crystal, symmetry, case, theory, remark, ionization energy [eV]
RbScTe2, R-3m, "(11-20) surface plane, 8.5 Å thick film", TASK, -, 4.4
KBiSTe, R3m, "(11-20) surface plane, 4.3 Å thick film", r2SCAN, -, 4.6
LaFI2, -, isolated sheet, PBEsol, -, 6.4
MgCdSSe, P4/mmm, "(110) surface, 10.9 Å film", HISS, doubtful: this k-mesh is coarse for a metal, 5.7